CuAl [#12], point defect Cu<sub>Al</sub>, site of multiplicity 2 and symmetry 2/m, cell with β = 125° / r2SCAN meta-GGA / relaxation volume in a 100-site supercell: -3.2 Å³ / net atomic charge of antisite Cu from Bader analysis: -0.34 e
HfO2 [Pca21], C on O's site next to Ti on Hf's site, in its lowest form at each charge / DD-r²SCAN (remark: the pair may not be bound; not checked against measurements) / Ω<sub>rel</sub> for q = -3 with E<sub>F</sub> at the valence-band maximum: 11.1 Å³ / V<sub>rel</sub> (q = -3, E<sub>F</sub> = CBM): 5.7 Å³
HZO [#7], point defect B<sub>i</sub>, an ordered alloy, in the lowest form on its migration path / r2SCAN meta-GGA (remark: a rival form or path lies close; not checked against measurements) / Ω<sub>rel</sub> for q = -1 with E<sub>F</sub> at the valence-band maximum: 7.1 Å³ / V<sub>rel</sub> (q = -1, E<sub>F</sub> = CBM): 5.0 Å³
beta-silicon nitride [#176], (P<sub>Si</sub> + B<sub>Si</sub>) complex, in its lowest form at each charge / DD-r²SCAN (remark: not checked against measurements) / Ω<sub>rel</sub> for q = +1 with E<sub>F</sub> at the valence-band maximum: -9.4 Å³ / V<sub>rel</sub> (q = +1, E<sub>F</sub> = CBM): -7.1 Å³
zinc-blende silicon carbide, point defect In<sub>i</sub>, in the lowest form on its migration path / HSE06 hybrid DFT (remark: not checked against measurements) / Ω<sub>rel</sub> for q = +3 with E<sub>F</sub> at the valence-band maximum: 18.1 Å³ / V<sub>rel</sub> (q = +3, E<sub>F</sub> = CBM): 16.9 Å³
monoclinic ZrO2 [P21/c], Cl on O's site next to N on O's site, in its lowest form at each charge / HSE06 hybrid DFT (remark: not checked against measurements) / Ω<sub>rel</sub> for q = -1 with E<sub>F</sub> at the valence-band maximum: 6.8 Å³ / V<sub>rel</sub> (q = -1, E<sub>F</sub> = CBM): 7.4 Å³
IGZO [#10], point defect Nb<sub>Ga</sub>, with its cations ordered, in its lowest form at each charge / r2SCAN meta-GGA (remark: not checked against measurements) / Ω<sub>rel</sub> for q = +2 with E<sub>F</sub> at the valence-band maximum: 12.7 Å³ / V<sub>rel</sub> (q = +2, E<sub>F</sub> = CBM): 19.1 Å³ / change in formation energy per unit tensile biaxial strain in the (001) plane for charge state +2 with the Fermi level at the valence band maximum: 95 meV/% / dE_f/dε (uniaxial stress ∥ [100], tensile ε > 0, q = +2, E<sub>F</sub> = E<sub>VBM</sub>): 16 meV/%
molybdenum [#229], point defect C<sub>i</sub>, most stable site, C next to 6 Mo / r2SCAN meta-GGA (remark: rough, from a coarse k-mesh) / Ω<sub>rel</sub>: 8.1 Å³
Al [Fm-3m], interstitial O, in the lowest form on its migration path / r2SCAN meta-GGA (remark: the same calculation in PBEsol missed its lab check) / Ω<sub>rel</sub>: 9.5 Å³
alpha-gallium nitride, point defect Ni<sub>i</sub>, in the lowest form on its migration path / HSE06 hybrid DFT (remark: not checked against measurements) / V<sub>rel</sub> (q = 0): 12.8 Å³
B20 cobalt monosilicide, point defect P<sub>Co</sub> / r2SCAN meta-GGA (remark: not checked against measurements) / Ω<sub>rel</sub>: 7.7 Å³ / min. slope of formation energy vs. (001) in-plane biaxial tensile strain across orientational variants of the defect: -232 meV/% / upper bound over defect orientations of the formation energy change per unit tensile biaxial strain in the (001) plane: -84 meV/% / rate of change of the formation energy with uniaxial-stress tensile strain along [100], lowest value over orientations: -97 meV/% / dE_f/dε for uniaxial stress ∥ [100] (ε > 0 in tension, max. over orientations): 9 meV/%
fluorite-type cobalt disilicide [#225], (V<sub>Co</sub> + W<sub>Co</sub>) complex, in the lowest form on its migration path / DFT (PBEsol) (remark: not checked against measurements) / Ω<sub>rel</sub>: 5.8 Å³
Rh [Fm-3m], Mo on Rh's site / r2SCAN meta-GGA / relaxation volume in a 216-site supercell: 1.6 Å³ / distance from the point-defect atom to the closest rhodium atom: 2.67 angstrom / Bader net charge of the molybdenum atom forming the defect: 1.08 e
diamond cubic silicon, point defect Ru<sub>i</sub>, in its lowest form at each charge / DD-r²SCAN (remark: the spin is unsure) / Ω<sub>rel</sub> for q = +1 with E<sub>F</sub> at the valence-band maximum: 2.4 Å³ / V<sub>rel</sub> (q = +1, E<sub>F</sub> = CBM): -0.4 Å³ / minimum dE_f/dε over defect orientations for biaxial tensile strain in the (001) plane, q = +1, E<sub>F</sub> at the VBM: -38 meV/% / biaxial strain coefficient of the defect formation energy ((001) plane, tensile positive), highest value over all orientations, charge state +1, Fermi energy at the valence-band edge: 21 meV/% / lowest slope of formation energy vs. tensile strain among defect orientations, uniaxial stress along [110], charge +1, Fermi level at the valence band maximum: -18 meV/% / max. dE_f/dε over orientations (uniaxial stress ∥ [110], tensile ε > 0, q = +1, E<sub>F</sub> = E<sub>VBM</sub>): 10 meV/%
c-indium oxide, point defect Au<sub>i</sub>, in the lowest form on its migration path / DFT (PBEsol) (remark: not checked against measurements) / Ω<sub>rel</sub> for q = +1 with E<sub>F</sub> at the valence-band maximum: 18.6 Å³ / V<sub>rel</sub> (q = +1, E<sub>F</sub> = CBM): 23.9 Å³
α-quartz germanium dioxide, (V<sub>O</sub> + N<sub>O</sub>) complex, in the lowest form on its migration path / HSE06 hybrid DFT (remark: a rival form or path lies close; depends on the cell's size; not checked against measurements) / Ω<sub>rel</sub> for q = -1 with E<sub>F</sub> at the valence-band maximum: -11.4 Å³ / V<sub>rel</sub> (q = -1, E<sub>F</sub> = CBM): -20.4 Å³
Al3Ni [Pnma], off-center Cl on Al's site, the 8d Al site / r2SCAN meta-GGA / relaxation volume in a 192-site supercell: 8.4 Å³ / distance from the point-defect atom to the closest nickel atom: 2.26 angstrom / Cl defect-atom offset from the site center, Δr: 0.93 angstrom / Bader net charge of the chlorine atom forming the defect: -1.01 e
hafnon (hafnium silicate), (V<sub>O</sub> + B<sub>Si</sub>) complex, in its lowest form at each charge / HSE06 hybrid DFT (remark: not checked against measurements) / Ω<sub>rel</sub> for q = +1 with E<sub>F</sub> at the valence-band maximum: -4.7 Å³ / V<sub>rel</sub> (q = +1, E<sub>F</sub> = CBM): -0.8 Å³ / change in formation energy per unit tensile biaxial strain in the (001) plane for charge state +1 with the Fermi level at the valence band maximum: 32 meV/% / lowest slope of formation energy vs. tensile strain among defect orientations, uniaxial stress along [100], charge +1, Fermi level at the valence band maximum: -41 meV/% / max. dE_f/dε over orientations (uniaxial stress ∥ [100], tensile ε > 0, q = +1, E<sub>F</sub> = E<sub>VBM</sub>): 71 meV/%
L12 scandium trialuminide [#221], point defect Ru<sub>Al</sub> / RPBE (remark: not checked against measurements) / Ω<sub>rel</sub>: -2.8 Å³ / min. slope of formation energy vs. (001) in-plane biaxial tensile strain across orientational variants of the defect: 16 meV/% / upper bound over defect orientations of the formation energy change per unit tensile biaxial strain in the (001) plane: 26 meV/% / rate of change of the formation energy with uniaxial-stress tensile strain along [100], lowest value over orientations: 6 meV/% / dE_f/dε for uniaxial stress ∥ [100] (ε > 0 in tension, max. over orientations): 15 meV/%
sapphire (alumina), (F<sub>O</sub> + C<sub>Al</sub>) complex, in its lowest form at each charge / HSE06 hybrid DFT (remark: not checked against measurements) / Ω<sub>rel</sub> for q = +2 with E<sub>F</sub> at the valence-band maximum: 3.3 Å³ / V<sub>rel</sub> (q = +2, E<sub>F</sub> = CBM): 19.7 Å³ / change in formation energy per unit tensile biaxial strain in the (001) plane for charge state +2 with the Fermi level at the valence band maximum: 202 meV/% / lowest slope of formation energy vs. tensile strain among defect orientations, uniaxial stress along [100], charge +2, Fermi level at the valence band maximum: 62 meV/% / max. dE_f/dε over orientations (uniaxial stress ∥ [100], tensile ε > 0, q = +2, E<sub>F</sub> = E<sub>VBM</sub>): 86 meV/%
body-centered cubic tungsten, (V<sub>W</sub> + Mg<sub>W</sub>) complex, in the lowest form on its migration path / RPBE (remark: the same calculation in PBEsol missed its lab check) / Ω<sub>rel</sub>: -4.2 Å³
monoclinic gallium oxide, point defect Co<sub>Ga</sub>, in its lowest form at each charge / r2SCAN meta-GGA (remark: not checked against measurements) / Ω<sub>rel</sub> for q = +1 with E<sub>F</sub> at the valence-band maximum: -4.8 Å³ / V<sub>rel</sub> (q = +1, E<sub>F</sub> = CBM): 2.4 Å³
Al<sub>2</sub>La [#227], point defect V<sub>Al</sub> / r2SCAN meta-GGA / relaxation volume in a 96-site supercell: -3.6 Å³
zinc-blende ZnS [F-43m], Al on Zn's site, in its lowest form at each charge / DD-r²SCAN (remark: not checked against measurements) / Ω<sub>rel</sub> for q = +1 with E<sub>F</sub> at the valence-band maximum: 2.5 Å³ / V<sub>rel</sub> (q = +1, E<sub>F</sub> = CBM): 12.4 Å³ / change in formation energy per unit tensile biaxial strain in the (001) plane for charge state +1 with the Fermi level at the valence band maximum: -10 meV/% / dE_f/dε (uniaxial stress ∥ [110], tensile ε > 0, q = +1, E<sub>F</sub> = E<sub>VBM</sub>): -5 meV/%